Computed values

With GGA-PBEsol, we obtain for Ag2S (Cmcm) ((100) in-plane biaxial strain of -1.2%) a calculated minimum direct band gap of 0.955 eV. In experiments on unstrained Ag2S (P21/c), the band gap is 1.1 eV.
With HSE06@PBE, we obtain for LiNbO3 (Pna21) a calculated Eg of 5.15 eV. In experiments on LiNbO3 (R3c), the optical gap is 3.7 eV (298 K).
Calculations on PbZnSe2 (I4/mcm) with MS2 (remark: doubtful: it includes the strain energy of another functional's geometry) yield a formation energy from the elements of -0.45 eV/atom.
With PET-OMat-S (machine-learned potential), we obtain for Ta2Al3 (P4/m) (keeping the Ta2Ga3 lattice) a Voigt–Reuss–Hill shear modulus of 76.64 GPa, a Hill Young's modulus EH of 194.6 GPa, an elastic modulus C11 of 238.0 GPa, an elastic modulus C12 of 88.94 GPa, an elastic modulus C13 of 102.6 GPa and an elastic modulus C33 of 203.1 GPa.